the surface reaction (CH3)2NNH2(ads) → N(CH3)2(ads) + NH2(ads) on CH2CHCHCH2-covered Mo(110) (1.8 CH2CHCHCH2 per nm²) (in-plane cell area 1.12 nm²) was studied in rev-vdW-DF2 (remark: this method missed its lab check on clean surfaces' barriers; the layer has a lower arrangement that the search missed; any barrier to entering the layer is left out), where its transition-state energy referenced to the vapor-phase reactant equals -1.20 eV.

the reaction Ir(EtCp)(chd)* → Ir(cyclo[C(CHCH3)CHCHCHCH])(chd)* + H* on Ir(211) precovered with 5.5 H per nm² (1.82 nm² cell, chd: 1,3-cyclohexadiene) was studied in rev-vdW-DF2 (remark: this method missed its lab check on clean surfaces' barriers), where its transition-state energy referenced to the vapor-phase reactant equals -2.83 eV.

Within RPBE//rev-vdW-DF2, the reaction Ru(hfac)2(CO)2* → Ru(CF3C(O)CC(CF3)O)(hfac)(CO)2* + H* on Ru(0001) precovered with 5.0 H per nm² (1.59 nm² cell, hfac: hexafluoroacetylacetonate) (remark: the search may have missed a lower arrangement of the layer; any barrier to entering the layer is left out) is found to have a transition-state energy referenced to the vapor-phase reactant of 2.48 eV.